Computed values

AgAuSr(1 1 0) surface (space group Pnma), 4.0 Å film by SG4 → work function 2.91 eV
Sn₃RhLa(1 0 0) surface (space group I4mm), 4.7 Å film by HSE → work function 4.30 eV
IrPdGe2 (space group Pmn21), (100) surface, 7.3 Å film by GGA-PBEsol → work function 4.72 eV
RuPt (space group P4/nmm), (110) surface, 7.6 Å film by HSE → work function 5.32 eV
CoFeBaP₂(1 0 0) surface (space group I-4m2), 5.6 Å film by GGA-PBEsol → work function 3.80 eV
IrV₂C, (11-20)-cut slab, about 7 Å thick (on the ordered crystal's own axes) by optB88-vdW → work function 4.35 eV
Ta3W2Mo (space group P3m1), (11-20) surface, 4.6 Å film by r²SCAN+SOC → work function 4.69 eV
InSnBi, (100) film, about 9 Å thick, with Tl for the outermost In by r²SCAN → work function 3.97 eV